First-principles data

Cu on Ga's site next to S on As's site in zinc-blende GaAs [F-43m] (charge -1, atom: S with 1 Cu at 2.35 Å and 3 Ga at 2.42 Å, part of the defect) was studied in r²SCAN ΔSCF (remark: such values missed their lab check, which had only other elements; one k-point can split like atoms by about 0.3 eV), where its S 2p XPS chemical shift vs. S on the As site (q = +1) equals -0.62 eV, its initial-state component of the S 2p XPS chemical shift, referenced to sulfur substituting for arsenic in the +1 charge state equals -0.71 eV and its core-hole screening contribution to the S 2p binding-energy shift with respect to substitutional S_As with charge +1 equals 0.09 eV.